Simulation summary

1. YSn2 [#63], +1.2% biaxial strain in the (001) plane: LDA density of states within about 0.2 eV of the Fermi level 0.440 states/eV per atom, energy relative to the unstrained cell 2.575 meV/atom, mean in-plane stress, positive in tension 1.370 GPa
2. Pt3SSe5 [#157]: r²SCAN+D3(BJ) volume 20.6 Å³/atom